At the r2SCAN level, the (011) surface of MgSr3Ge2 (space group Ibam) (Ge-terminated, with Sr beneath, from the bulk band edges) shows an IP of 3.44 eV.
According to r²SCAN with HSE06 band edges, Mg on Sc's site in Li2ScIO6 (space group R3) (remark: further charges may be stable) has a full width at half maximum of the emission band at 300 K for electron capture at charge 0 of 0.75 eV.
At the HSE06 level, the In_Hf-Ta_Hf complex in baddeleyite-type hafnium dioxide (remark: shallow levels aren't counted) shows a maximum stable defect charge q of 1 e and a lowest stable charge state q_min of -2 e.
At the r2SCAN level, the (10-14) surface of SrZnC2O6 (space group R-3) (O-terminated, with O and C beneath, from the bulk band edges) shows an electron affinity χ of 1.68 eV.
According to HSE06, an O_i center in Bi2Te4O11 (space group P21/c) (remark: further charges may be stable) has a transition level (2-/0) above E_v of 1.73 eV and a transition level (2-/0) below E_c of 2.33 eV.
According to r2SCAN, the (10-1) surface of Fe2TlS3 (space group P21/m) (Tl-terminated, with S beneath, from the bulk band edges) has an IP of 5.41 eV.
According to r²SCAN with HSE06 band edges, Li on Mg's site in Mg6TiO8 (space group Fm-3m) (in the growth that favours it most) (remark: further charges may be stable) has an energy of formation for net charge 0 with the electron chemical potential at the VBM of 1.58 eV and an energy of formation for net charge -1 with the electron chemical potential at the VBM of 2.85 eV.
At the r²SCAN+rVV10 with HSE06 band edges level, a P_i center in CaSr2P2 (space group Ibam) (Δμ at the growth limit of lowest defect ΔH_f) (remark: further charges may be stable) shows an energy of formation for net charge +3 with the electron chemical potential at the VBM of 1.87 eV, an energy of formation for net charge +2 with the electron chemical potential at the VBM of 1.47 eV, an energy of formation for net charge +1 with the electron chemical potential at the VBM of 1.46 eV, an energy of formation for net charge -1 with the electron chemical potential at the VBM of 2.75 eV, an energy of formation for net charge -2 with the electron chemical potential at the VBM of 4.97 eV and an energy of formation for net charge -3 with the electron chemical potential at the VBM of 7.64 eV.